[HSE06 hybrid DFT] (0001)-oriented trigonal AlCuW surface (space group P3_112, no. 151), 10.6 Å slab: N(E) within ~0.2 eV of EF = 0.464 states/eV per atom
[HLE17] monoclinic SeTeW (space group C2/m, no. 12): N(E) within ~0.2 eV of EF = 0.258 states/eV per atom
[HSE06 hybrid DFT] tetragonal GaPt5Zn4 (space group P4/mmm, no. 123): N(E) within ~0.2 eV of EF = 0.191 states/eV per atom
[DFT (PBEsol)] Bi2La3Se, thin film exposing the (10-10) face, roughly 12 angstroms thick, using the ordered phase's crystallographic axes, outermost bismuth atoms replaced by arsenic: N(E) within ~0.2 eV of EF = 0.777 states/eV per atom
[r2SCAN meta-GGA] (010)-oriented orthorhombic CGe3 surface (space group Imm2, no. 44), 11.8 Å slab (remark: doubtful): N(E) within ~0.2 eV of EF = 0.340 states/eV per atom
[MS-PBEl] (010)-oriented monoclinic Cu7Ni3 surface (space group C2/m, no. 12), 7.1 Å slab: N(E) within ~0.2 eV of EF = 0.761 states/eV per atom
[DFT (PBEsol)] Co2Pt4CuAl (space group Cm), (010) surface, 4.1 Å film: N(E) within ~0.2 eV of EF = 1.337 states/eV per atom, spin polarization around the Fermi energy = -58.70 %, largest atomic spin magnetic moment = 1.993 μB
[r2SCAN meta-GGA] NiSn, thin film exposing the (11-20) face, film thickness ~14 Å: N(E) within ~0.2 eV of EF = 0.523 states/eV per atom
[r2SCAN+D3(BJ)] orthorhombic CuLaZr (space group Cmcm, no. 63): N(E) within ~0.2 eV of EF = 0.926 states/eV per atom
[MVS] AgCuAl4 (space group P3m1) (remark: doubtful): N(E) within ~0.2 eV of EF = 0.312 states/eV per atom
[r2SCAN+rVV10] (010)-oriented monoclinic AlBMn surface (space group C2/m, no. 12), 8.7 Å slab: N(E) within ~0.2 eV of EF = 0.309 states/eV per atom, spin polarization around the Fermi energy = -32.35 %, largest atomic spin magnetic moment = 2.859 μB
[DFT (PBEsol)] rhombohedral Al2Cu4Ni (space group R3m, no. 160): N(E) within ~0.2 eV of EF = 0.398 states/eV per atom
[r2SCAN+SOC] (100)-oriented tetragonal NNb2Zr surface (space group P4/nmm, no. 129), 8.2 Å slab: N(E) within ~0.2 eV of EF = 0.748 states/eV per atom
[DFT (PBEsol)] (10-10)-oriented hexagonal Hf6P2Pt surface (space group P-62m, no. 189), 6.3 Å slab: N(E) within ~0.2 eV of EF = 1.109 states/eV per atom
[HSE06 hybrid DFT] Ba2As (space group I4/mmm), (100) surface, 12.3 Å film: N(E) within ~0.2 eV of EF = 0.602 states/eV per atom
[HSE06 hybrid DFT] CrTaC2 (space group P4/mmm), (110) surface, 8.6 Å film: N(E) within ~0.2 eV of EF = 0.190 states/eV per atom, spin polarization around the Fermi energy = 44.29 %, largest atomic spin magnetic moment = 2.522 μB